Cr4MoZn in F-43m / DFT (PBEsol) / Poisson's ratio (Hill average) 0.306 / longitudinal speed of sound in a polycrystal 6.790 km/s / transverse speed of sound in a polycrystal 3.591 km/s / elastic Debye temperature 516.8 K
Ga2O8PTa in Cmmm, under an applied pressure of 6 GPa / vdW-DF-C09 / volume 10 Å³/atom
Pt4STe9Zr in Cm, with the lattice vectors of Hf4ZrSTe9 / DFT (r2SCAN) / density of states within about 0.4 eV of the Fermi level 0.245 states/eV per atom
CaCdNb4O12 in C2/m, under uniaxial strain of -0.5% in the [010] direction / hybrid DFT (HSE06) / volume 13 Å³/atom
Hf4PdPt3 in Pm / hybrid DFT (HSE06) / formation energy -1.2 eV/atom
Al2MgS4 in R-3m / r²SCAN+D3(BJ) / elastic constant C13 14.03 GPa / elastic constant C33 49.15 GPa / elastic constant C44 13.48 GPa / Poisson's ratio (Hill average) 0.261
SrAu2BiF8 in P-1 / vdW-DF-cx (remark: doubtful: it includes the strain energy of another functional's geometry) / formation energy -2.2 eV/atom
Mg4Sn3GeN8 in P1 / PET-MAD-S 1.6 (machine-learned potential) / formation energy -0.6 eV/atom